Simulation summary

At the DFT (PBE) level, HfO$_{6}$SnZn$_{2}$ [R3, #146] ((0001) in-plane biaxial strain of +2%) shows a V/N of 12.1 Å^3/atom.

At the r2SCAN meta-GGA level, N$_{6}$Nb$_{5}$Zr [Cmmm, #65] (at a pressure of 12 GPa) shows a V/N of 10.6 Å^3/atom.